First-principles data

Crystal & Space group & System & Theory & Remark & Result & expt. \\
\hline
ZrIn$_2$ & - & slab cut parallel to the (001) plane, ≈14 Å thick, In → Zn substitution at the outermost In sites & HSE06 hybrid DFT & - & near-Fermi-level density of states (DOS, window half-width ≈ 0.2 eV) 0.397 states/eV per atom & - \\
Sm$_2$BiO$_2$ & I4/mmm, #139 & - & BEEF-vdW & - & net magnetization 2.06 Bohr magnetons per atom & - \\
Tl$_6$SI$_4$ & P4/mnc, #128 & indium substitutional on thallium (site 1 of 2), site fraction 1/24 & HSE06 hybrid DFT & - & unit-cell parameter a 9.479 Å; lattice parameter c 9.883 Å; average distance from the dopant site to its nearest neighbor 2.744 Å; change in cell volume per atom -0.120 % & - \\
AgAl3 & Pmmn & (010) surface, 4.0 Å film & r2SCAN meta-GGA & doubtful & near-Fermi-level density of states (DOS, window half-width ≈ 0.2 eV) 0.502 states/eV per atom & - \\
Sr$_2$MgIn$_2$ & P4/mbm, #127 & - & PET-OMat-S (machine-learned potential) & - & Hill shear modulus 10.69 GPa; E$_{VRH}$ 28.23 GPa; elastic stiffness c11 32.47 GPa; elastic stiffness c12 23.16 GPa; elastic stiffness c13 21.00 GPa; elastic stiffness c33 41.15 GPa & - \\
Co$_2$Ni$_4$Al$_9$ & R3, #146 & - & r2SCAN meta-GGA & - & near-Fermi-level density of states (DOS, window half-width ≈ 0.4 eV) 0.432 states/eV per atom; mixing energy relative to Co$_2$Al$_3$ and Ni$_2$Al$_3$ in the P$\bar{3}$m1 structure -5.833 meV atom⁻¹ & - \\
YSc$_2$Pd$_3$ & P4/mmm, #123 & - & HSE06 hybrid DFT & - & near-Fermi-level density of states (DOS, window half-width ≈ 0.2 eV) 0.506 states/eV per atom & - \\
PdTa$_2$Te$_6$ & C2/m, #12 & free-standing 2D crystal, N = 2 layers & rVV10 & - & calculated bandgap energy 0.00 eV & - \\
CoIrTe2Y7 & Cm, no. 8 & - & r2SCAN meta-GGA & - & density 6.377 g/cc; nearest-neighbor distance averaged over all atoms 2.925 Å; unit-cell parameter a 18.36 Å; b-axis length 3.917 Å; lattice parameter c 9.560 Å; lattice parameter β (conventional cell) 121.2 deg & - \\
BaMg$_4$In$_8$ & C2/m, #12 & neutral nitrogen interstitial, relative to the pure elements, supercell of 26 atoms & DFT (PBEsol) & - & formation energy E$_f$ 0.29 eV & - \\
ZrTi$_3$C$_2$S$_2$ & P3m1, #156 & neutral sulfur vacancy (next to 6 Ti), cell size N$_{atoms}$ = 32 & DFT-LDA & - & near-Fermi-level density of states (DOS, window half-width ≈ 0.4 eV) 0.366 states/eV per atom & - \\
dimagnesium carbide & Fm$\bar{3}$m, #225 & - & DFT (PBEsol) & - & B$_0$ 95 GPa & bulk modulus 87 GPa (cubic) \\